Simulation summary

orthorhombic CrPtB (Cmcm) was studied in DFT-r2SCAN, where its average spin moment per Cr atom including induced moments equals 2.49 μB.

orthorhombic AgCuRhO4 (Imma) was studied in DFT-r2SCAN, where its average spin moment per Cu atom including induced moments equals 0.28 μB and its average spin moment per Rh atom including induced moments equals 1.24 μB.

Within DFT-r2SCAN, monoclinic CuVTe2 (P2_1/m) is found to have an average spin moment per V atom including induced moments of 2.01 μB.

cubic ScNi4Pt (F-43m) was studied in DFT-r2SCAN, where its average spin moment per Ni atom including induced moments equals 0.46 μB.

rhombohedral NiGeO3 (R-3) was studied in r2SCAN+U, where its average spin moment per Ni atom including induced moments equals 2 μB.

Within r2SCAN+U+rVV10, monoclinic K2MoBr5Cl (C2) is found to have an average spin moment per Mo atom including induced moments of 2 μB.

Within r2SCAN+U+rVV10, tetragonal K2WBr2Cl4 (I4/m) is found to have an average spin moment per W atom including induced moments of 2 μB.

monoclinic Ca2CoNbO6 (P2_1/m) was studied in DFT-r2SCAN, where its average spin moment per Co atom including induced moments equals 3.75 μB.

Within r2SCAN+U, tetragonal MnZr(AsO4)2 (I-4m2) is found to have an average spin moment per Mn atom including induced moments of 5 μB.

monoclinic KTlMnBr4 (P2_1/m) was studied in r2SCAN+U+rVV10, where its average spin moment per Mn atom including induced moments equals 5 μB.

Within DFT-r2SCAN, hexagonal YScGe (P-62m) is found to have an average spin moment per Y atom including induced moments of 0.87 μB and an average spin moment per Sc atom including induced moments of 1.1 μB.

rhombohedral Pb3EuCl8 (R-3m) was studied in r2SCAN+U, where its average spin moment per Eu atom including induced moments equals 6.97 μB.

SrIrF6 (P-1) was studied in DFT-r2SCAN (remark: Some of its fitted couplings may be false, so none of these values can be relied on), where its average spin moment per Ir atom including induced moments equals 1 μB.

Within r2SCAN+rVV10, tetragonal Mg4MnSe5 (I-4) is found to have an average spin moment per Mn atom including induced moments of 5 μB.

Within DFT-r2SCAN, orthorhombic Ca2LaAu (Cmcm) is found to have an average spin moment per La atom including induced moments of 0.22 μB.

Sc2PaMoO8 (Cmmm) was studied in DFT-r2SCAN, where its average spin moment per Mo atom including induced moments equals 1 μB.